Calculated properties

We ran HSE06 (relaxed in HSE06) + transition-state theory with r2SCAN prefactors on interstitial H in amorphous Ga-Zn oxide (Ga:Zn = 5:1) (mean over samples) (remark: a learned potential made the glass; the activation energy is too high, to judge by measurements) and found that its activation energy of the defect's diffusivity (charge +1, 100 to 400 °C) is 1.34 eV. We ran r2SCAN+rVV10 on the reaction Si-H + H2O → Si-OH + H2 of one molecule with one Si-H bond in hydrogenated amorphous silicon nitride (SiN:H) with 20% H (modelled as Si44N62H26) (at one 1.47 Å bond picked as typical, with the attacked Si bonded to 1 H and 3 N, and the leaving H to 1 Si, before the molecule comes) (remark: the glass is a bond-switching model) and found that its Bader charge of the attacked Si is 2.98 e and its Bader charge of the leaving H is -0.66 e. When the reaction [C4H9S]* + Hf(NMe2)4 → NMe2* + [C4H9S]Hf(NMe2)3 (Hf(NMe2)4 = tetrakis(dimethylamido)hafnium) at a full inhibitor layer of butanethiol (bound by BuSH → C4H9S* + ½ H2; 5.6 per nm²), less one molecule per cell, on clean TiN(100) surface (lateral cell area 1.78 nm², under 10 Pa of gas) is calculated with transition-state theory on rev-vdW-DF2//r2SCAN+rVV10 (remark: not checked against measurements; from a constrained structure, not a true saddle; its electronic state is in doubt; the final products' energy is unknown; the reference layer relaxed to a lower form; with estimated vibrations), the log10 of the net rate per site in s⁻¹, ignoring competing reactions (150 °C) is -44.4, the log10 of the net rate per site in s⁻¹, ignoring competing reactions (250 °C) is -37.3 and the log10 of the net rate per site in s⁻¹, ignoring competing reactions (350 °C) is -32.5. We ran ωB97M-V/C-PCM//B3LYP-D4 on the aqueous cleavage of the Ge-Ge bond of GeH2(GeH3)-GeH3 (a cluster model of germanium) by water (3 further explicit waters, in pure water, direct path with no adduct) (remark: this method missed its lab check; rough, as its top isn't a saddle; ωB97M-V's barriers for Ge and SiGe are far above those from measured etch rates) and found that its Gibbs energy barrier at 25 °C (largest rise from the reactants or any minimum reached first) is 192.1 kJ/mol and its log10 of the Eyring rate per bond in s⁻¹ (25 °C, in pure water) is -20.9. When an isolated Nb⁰–W⁰ atom pair (head-on impact, CM-frame energies, lowest electronic state obtained) is calculated with scalar-relativistic r2SCAN (remark: not checked against measurements; lacks spin-orbit coupling, which matters here), the distance of closest approach (at 1 eV) is 1.676 Å, the distance of closest approach (at 3 eV) is 1.624 Å, the distance of closest approach (at 10 eV) is 1.514 Å, the distance of closest approach (at 30 eV) is 1.361 Å and the distance of closest approach (at 100 eV) is 1.147 Å. We ran HSE06 (partly with r2SCAN force constants) + T-matrix and Boltzmann transport on the point defect $\mathrm{As_{B}}$ in zinc-blende BN (charge state +2, free-carrier scattering neglected, defect concentration 1 × 10²⁰ cm⁻³) (remark: the same calculation in r2SCAN missed its lab check on dopants that give free carriers; the defect's scattering is probably a little low; from a small supercell, whose images affect the defect strongly) and found that its mean phonon-defect scattering rate from the force-constant change alone (3 THz) is 0.028 ns⁻¹, its mean phonon-defect scattering rate from the force-constant change alone (4 THz) is 0.095 ns⁻¹, its mean phonon-defect scattering rate from the force-constant change alone (6 THz) is 0.56 ns⁻¹, its mean phonon-defect scattering rate from the force-constant change alone (8 THz) is 2.0 ns⁻¹, its mean phonon-defect scattering rate from the force-constant change alone (12 THz) is 14 ns⁻¹ and its mean phonon-defect scattering rate from the force-constant change alone (16 THz) is 59 ns⁻¹. We ran r2SCAN on HSE06 geometries on the point defect $\mathrm{Au_{Si}}$ in β-Si$_3$N$_4$ (P6$_3$/m) (charge -2, spin 1/2, about C1 symmetry, nucleus: N with 2 Si at 1.66 to 1.67 Å and 1 Au at 2.09 Å, 2.09 Å from the atom with the most spin) and found that its quadrupole coupling eQVzz/h of ¹⁴N is -2.97 MHz and its net spin on the atom (in its Voronoi cell) is 0.258 electrons. When I atom loss from gaseous SnFI$_2$ to form SnFI is calculated with ωB97M-V//ωB97X-D3(BJ) (remark: not checked against measurements), the bond dissociation energy at 0 K is 0.75 eV. When the gas-phase ion-pair formation e⁻ + CoCl(CO)3 → Co(CO)3⁺ + Cl⁻ + e⁻ is calculated with B2GP-PLYP-D3(BJ)//ωB97X-D3(BJ) (remark: not checked against measurements; a ground state's spin is unsure), the thermochemical threshold energy at 0 K is 7.22 eV. When gaseous SnF2⁺ (doublet, cation of: tin difluoride) is calculated with ωB97X-D3(BJ), the harmonic wavenumber (mode 1 of 3 in ascending order) is 141 cm-1, the harmonic wavenumber (mode 2 of 3 in ascending order) is 652 cm-1 and the harmonic wavenumber (mode 3 of 3 in ascending order) is 678 cm-1. We ran DD-RSH-CAM on the point defect $\mathrm{As_{i}}$ in HfZrO$_4$ (P2$_1$) (chemically ordered alloy) and found that its distance from the As atom to its nearest neighbour, O (charge +5) is 1.78 Å, its distance from the As atom to its nearest neighbour, O (charge +3) is 1.71 Å, its distance from the As atom to its nearest neighbour, O (charge +1) is 1.80 Å and its distance from the As atom to its nearest neighbour, O (charge -1) is 1.84 Å. We ran RPBE//rev-vdW-DF2 on the reaction CuCl* → Cu* + Cl* on Al-terminated θ-CuAl2(001) precovered with 2.7 Al per nm² (A = 1.46 nm²) (remark: the saddle has no imaginary mode on a rigid slab) and found that its reverse activation barrier from the separately adsorbed products is 0.43 eV and its energy of the transition state relative to the gas-phase reactant is -3.22 eV. We ran LDA on rutile TiO$_2$ with 2 Ti replaced by La and 1 oxygen vacancy in a supercell of 8 formula units (lowest-energy configuration found, (101) film epitaxially strained to SnO$_2$, space group P1, ideal rutile axes, single domain at 0 K and constant strain) (remark: the same calculation in r2SCAN+rVV10 missed its lab check; the rutile cell is probably only metastable; the rutile cell is partly reconstructed; for one orientation of the dopants; r2SCAN+rVV10 missed a lab check of how strain shifts anatase's soft mode; undoped rutile TiO2 comes out much too soft) and found that its polarization induced by 1 MV/cm (normal to the film, in the softer sense) is 2.29 μC/cm² and its energy density stored at 1 MV/cm (normal to the film, in the softer sense) is 1.14 J/cm³. We ran PBEsol on Si substituting for Zr in a stack of orthorhombic Hf$_{0.5}$Zr$_{0.5}$O$_2$ sandwiched between TiN(111) electrodes (2.1 Å off the electrode's outermost plane at interface 1, site: 6 O, 6.3×10¹³ per cm²) (remark: one site in one model; the defect moves or rebonds away from this site; includes another atom's leaving its site; includes a wider rearrangement of the stack; the oxide holds a little charge at the Fermi level; only its sign was checked against measurements) and found that its shift of the electron barrier (positive if the effective work function rises) is 0.04 eV. When a nearest-neighbor $\mathrm{Ga_{Si}}$–$\mathrm{C_{i}}$ pair in Si (overall spin moment 1 μB when the defect charge is 0, 0 μB when it is -1, metastable arrangement when it is -1) is calculated with HSE06 (remark: such barriers missed their lab check, and real ones can be far lower), the classical capture barrier from the configuration-coordinate curves (electron capture at charge 0) is 0.00 eV and the Marcus capture barrier (electron capture at charge 0) is 0.00 eV. When the aqueous cleavage of the Si-Si bond of SiH(SiH3)2-SiH3 (a cluster model of silicon) by HCl (3 further explicit waters, etchant at 1 mol/L, its parts already together, direct path with no adduct) is calculated with ωB97M-V/SMD//B3LYP-D4 (remark: this method missed its lab check; the change with temperature is unreliable), the Gibbs energy barrier at 80 °C (largest rise from the reactants or any minimum reached first) is 146.5 kJ/mol and the log10 of the Eyring rate per bond in s⁻¹ (80 °C, 1 mol/L of preassociated etchant) is -8.8.